compound & space group & case & functional & remark & result \\
\hline
orthorhombic Ba4 In1 O8 Sb1 & Cmmm & holes & HSE06 + spin-orbit coupling & - & absolute Seebeck coefficient S(T = 300 K) at doping level N = 1e+18 cm⁻³ 643 uV/K; absolute Seebeck coefficient S(T = 300 K) at doping level N = 1e+19 cm⁻³ 445 uV/K; absolute Seebeck coefficient S(T = 300 K) at doping level N = 1e+20 cm⁻³ 251 uV/K; absolute Seebeck coefficient S(T = 300 K) at doping level N = 1e+21 cm⁻³ 91 uV/K \\
tetragonal C16H24AgKN4O12 & I4/m & electrons & HSE06 + spin-orbit coupling & The electrons are so heavy that they may hop rather than move in bands, which the calculation assumes & absolute Seebeck coefficient S(T = 300 K) at doping level N = 1e+21 cm⁻³ -87 uV/K \\
MoNiP2 & P63/mmc & holes & r2SCAN + spin-orbit coupling & The undoped crystal's own electrons and holes change the coefficient by 10 μV/K or more up to 10²¹ per cm³ at 300 K, up to 10²¹ at 600 K and up to 10²¹ at 900 K, and the second set's often at heavier doping and lower temperature too. Those values, of which some even have their sign reversed, hang on the overlap, and on giving electrons and holes the same relaxation time. r2SCAN can close a real gap. HSE06 gives these bands no gap & absolute Seebeck coefficient S(T = 300 K) at doping level N = 1e+18 cm⁻³ -1 uV/K; absolute Seebeck coefficient S(T = 300 K) at doping level N = 1e+19 cm⁻³ -1 uV/K; absolute Seebeck coefficient S(T = 300 K) at doping level N = 1e+20 cm⁻³ -1 uV/K \\
Bi3InTe6 & R3m & electrons & r2SCAN + spin-orbit coupling & The undoped crystal's own electrons and holes change the coefficient by 10 μV/K or more up to 10¹⁹ per cm³ at 300 K, up to 10¹⁹ at 600 K and up to 10²⁰ at 900 K, and the second set's often at heavier doping and lower temperature too. Those values hang on the gap, and on giving electrons and holes the same relaxation time. r2SCAN usually makes a gap too narrow. HSE06 gives these bands a gap of 0.03 eV & absolute Seebeck coefficient S(T = 300 K) at doping level N = 1e+21 cm⁻³ -33 uV/K \\
rhombohedral ordered Hg0.2Cd0.8Te & R3m & holes & r2SCAN + spin-orbit coupling & The undoped crystal's own electrons and holes change the coefficient by 10 μV/K or more up to 10¹⁸ per cm³ at 600 K and up to 10¹⁹ at 900 K, and the second set's often at heavier doping and lower temperature too. Those values, of which some even have their sign reversed, hang on the gap, and on giving electrons and holes the same relaxation time. r2SCAN usually makes a gap too narrow. HSE06 gives these bands a gap of 0.75 eV & absolute Seebeck coefficient S(T = 300 K) at doping level N = 1e+21 cm⁻³ 27 uV/K \\
CaAl4Si2O10(OH)2 & Cc & holes & r2SCAN + spin-orbit coupling & The holes are so heavy that they may hop rather than move in bands, which the calculation assumes & absolute Seebeck coefficient S(T = 300 K) at doping level N = 1e+18 cm⁻³ 786 uV/K; absolute Seebeck coefficient S(T = 300 K) at doping level N = 1e+19 cm⁻³ 587 uV/K; absolute Seebeck coefficient S(T = 300 K) at doping level N = 1e+20 cm⁻³ 388 uV/K; absolute Seebeck coefficient S(T = 300 K) at doping level N = 1e+21 cm⁻³ 187 uV/K \\
Bi4Se3S3 & Pmc21 & holes & r2SCAN + spin-orbit coupling & The undoped crystal's own electrons and holes change the coefficient by 10 μV/K or more up to 10¹⁹ per cm³ at 900 K, and the second set's often at heavier doping and lower temperature too. Those values hang on the gap, and on giving electrons and holes the same relaxation time. r2SCAN usually makes a gap too narrow. HSE06 gives these bands a gap of 1.11 eV & absolute Seebeck coefficient S(T = 300 K) at doping level N = 1e+21 cm⁻³ 51 uV/K \\
monoclinic Cu2 Se1 Te2 Zr1 & C2/m & electrons & HSE06 + spin-orbit coupling & - & absolute Seebeck coefficient S(T = 300 K) at doping level N = 1e+21 cm⁻³ -15 uV/K \\
orthorhombic Cu2 S2 Se2 Si1 Zn1 & Fmm2 & holes & HSE06 + spin-orbit coupling & - & absolute Seebeck coefficient S(T = 300 K) at doping level N = 1e+18 cm⁻³ 497 uV/K; absolute Seebeck coefficient S(T = 300 K) at doping level N = 1e+19 cm⁻³ 304 uV/K; absolute Seebeck coefficient S(T = 300 K) at doping level N = 1e+20 cm⁻³ 149 uV/K; absolute Seebeck coefficient S(T = 300 K) at doping level N = 1e+21 cm⁻³ 80 uV/K \\
rhombohedral ordered Na0.5Li2.5Sn2 & R3m & electrons & HSE06 + spin-orbit coupling & - & absolute Seebeck coefficient S(T = 300 K) at doping level N = 1e+21 cm⁻³ -7 uV/K \\
hexagonal Au1 La1 Sb1 & P63/mmc & holes & r2SCAN + spin-orbit coupling & The undoped crystal's own electrons and holes change the coefficient by 10 μV/K or more up to 10²⁰ per cm³ at 300 K, up to 10²⁰ at 600 K and up to 10²⁰ at 900 K, and the second set's often at heavier doping and lower temperature too. Those values, of which some even have their sign reversed, hang on the overlap, and on giving electrons and holes the same relaxation time. r2SCAN can close a real gap & absolute Seebeck coefficient S(T = 300 K) at doping level N = 1e+18 cm⁻³ 36 uV/K; absolute Seebeck coefficient S(T = 300 K) at doping level N = 1e+19 cm⁻³ 40 uV/K; absolute Seebeck coefficient S(T = 300 K) at doping level N = 1e+20 cm⁻³ 32 uV/K \\
CaGaGe & P63/mmc & holes & r2SCAN + spin-orbit coupling & The undoped crystal's own electrons and holes change the coefficient by 10 μV/K or more up to 10²¹ per cm³ at 300 K, up to 10²¹ at 600 K and up to 10²¹ at 900 K, and the second set's often at heavier doping and lower temperature too. Those values, of which some even have their sign reversed, hang on the overlap, and on giving electrons and holes the same relaxation time. r2SCAN can close a real gap. HSE06 gives these bands no gap & absolute Seebeck coefficient S(T = 300 K) at doping level N = 1e+18 cm⁻³ -18 uV/K; absolute Seebeck coefficient S(T = 300 K) at doping level N = 1e+19 cm⁻³ -18 uV/K; absolute Seebeck coefficient S(T = 300 K) at doping level N = 1e+20 cm⁻³ -18 uV/K \\
10H-SiC & P3m1 & holes & HSE06 + spin-orbit coupling & - & absolute Seebeck coefficient S(T = 300 K) at doping level N = 1e+18 cm⁻³ 596 uV/K; absolute Seebeck coefficient S(T = 300 K) at doping level N = 1e+19 cm⁻³ 399 uV/K; absolute Seebeck coefficient S(T = 300 K) at doping level N = 1e+20 cm⁻³ 209 uV/K; absolute Seebeck coefficient S(T = 300 K) at doping level N = 1e+21 cm⁻³ 68 uV/K \\
C3H11AlOSi & C2/c & holes & HSE06 + spin-orbit coupling & - & absolute Seebeck coefficient S(T = 300 K) at doping level N = 1e+21 cm⁻³ 131 uV/K \\
tetragonal Br1 Cs2 N3 & P4/mbm & electrons & HSE06 + spin-orbit coupling & - & absolute Seebeck coefficient S(T = 300 K) at doping level N = 1e+18 cm⁻³ -451 uV/K; absolute Seebeck coefficient S(T = 300 K) at doping level N = 1e+19 cm⁻³ -258 uV/K; absolute Seebeck coefficient S(T = 300 K) at doping level N = 1e+20 cm⁻³ -116 uV/K; absolute Seebeck coefficient S(T = 300 K) at doping level N = 1e+21 cm⁻³ -36 uV/K \\
rhombohedral Bi2 Ge3 Te6 & R3m & holes & r2SCAN + spin-orbit coupling & The undoped crystal's own electrons and holes change the coefficient by 10 μV/K or more up to 10²⁰ per cm³ at 300 K, up to 10²⁰ at 600 K and up to 10²⁰ at 900 K, and the second set's often at heavier doping and lower temperature too. Those values, of which some even have their sign reversed, hang on the overlap, and on giving electrons and holes the same relaxation time. r2SCAN can close a real gap. HSE06 gives these bands no gap & absolute Seebeck coefficient S(T = 300 K) at doping level N = 1e+18 cm⁻³ -8 uV/K; absolute Seebeck coefficient S(T = 300 K) at doping level N = 1e+19 cm⁻³ 0 uV/K; absolute Seebeck coefficient S(T = 300 K) at doping level N = 1e+21 cm⁻³ 9 uV/K \\
stannite Cu2MgSnSe4 & - & holes & HSE06 + spin-orbit coupling & - & absolute Seebeck coefficient S(T = 300 K) at doping level N = 1e+18 cm⁻³ 510 uV/K; absolute Seebeck coefficient S(T = 300 K) at doping level N = 1e+19 cm⁻³ 315 uV/K; absolute Seebeck coefficient S(T = 300 K) at doping level N = 1e+20 cm⁻³ 144 uV/K; absolute Seebeck coefficient S(T = 300 K) at doping level N = 1e+21 cm⁻³ 60 uV/K \\
orthorhombic Ba1 Ge1 Sr1 & Pnma & holes & r2SCAN + spin-orbit coupling & The undoped crystal's own electrons and holes change the coefficient by 10 μV/K or more up to 10¹⁸ per cm³ at 300 K, up to 10¹⁹ at 600 K and up to 10²⁰ at 900 K, and the second set's often at heavier doping and lower temperature too. Those values, of which some even have their sign reversed, hang on the gap, and on giving electrons and holes the same relaxation time. r2SCAN usually makes a gap too narrow. HSE06 gives these bands a gap of 0.36 eV & absolute Seebeck coefficient S(T = 300 K) at doping level N = 1e+21 cm⁻³ 37 uV/K \\
rhombohedral Bi2 I1 Te1 & R-3m & holes & HSE06 + spin-orbit coupling & - & absolute Seebeck coefficient S(T = 300 K) at doping level N = 1e+21 cm⁻³ -1 uV/K \\
monoclinic Se7 Sn5 & C2/m & holes & r2SCAN + spin-orbit coupling & The undoped crystal's own electrons and holes change the coefficient by 10 μV/K or more up to 10²⁰ per cm³ at 300 K, up to 10²¹ at 600 K and up to 10²¹ at 900 K, and the second set's often at heavier doping and lower temperature too. Those values, of which some even have their sign reversed, hang on the overlap, and on giving electrons and holes the same relaxation time. r2SCAN can close a real gap. HSE06 gives these bands no gap & absolute Seebeck coefficient S(T = 300 K) at doping level N = 1e+19 cm⁻³ -5 uV/K; absolute Seebeck coefficient S(T = 300 K) at doping level N = 1e+21 cm⁻³ 17 uV/K \\
orthorhombic Ca1 In4 Ir1 & Pmma & holes & r2SCAN + spin-orbit coupling & The undoped crystal's own electrons and holes change the coefficient by 10 μV/K or more up to 10²¹ per cm³ at 300 K, up to 10²¹ at 600 K and up to 10²¹ at 900 K, and the second set's often at heavier doping and lower temperature too. Those values hang on the overlap, and on giving electrons and holes the same relaxation time. HSE06 gives these bands no gap & absolute Seebeck coefficient S(T = 300 K) at doping level N = 1e+18 cm⁻³ 1 uV/K; absolute Seebeck coefficient S(T = 300 K) at doping level N = 1e+19 cm⁻³ 1 uV/K; absolute Seebeck coefficient S(T = 300 K) at doping level N = 1e+20 cm⁻³ 1 uV/K; absolute Seebeck coefficient S(T = 300 K) at doping level N = 1e+21 cm⁻³ 0 uV/K \\
monoclinic Ag2 O3 Se1 & P21/c & electrons & HSE06 + spin-orbit coupling & - & absolute Seebeck coefficient S(T = 300 K) at doping level N = 1e+21 cm⁻³ -28 uV/K \\
orthorhombic Al1 Bi2 Li1 Rb2 & Ibam & holes & HSE06 + spin-orbit coupling & - & absolute Seebeck coefficient S(T = 300 K) at doping level N = 1e+21 cm⁻³ 29 uV/K \\
monoclinic B2 O5 Th1 & C2/c & electrons & HSE06 + spin-orbit coupling & - & absolute Seebeck coefficient S(T = 300 K) at doping level N = 1e+21 cm⁻³ -19 uV/K \\